Simulation summary

gamma AlTi(110) slab, 12.0 Å thick layer | LDA (VWN) | DOS within ~0.2 eV of E_F: 0.970 states/eV per atom
PbCdSSe [R3m], neutral Se-on-S antisite, 28-atom cell, from the pure elements | DFT-PBE | E_form: 0.02 eV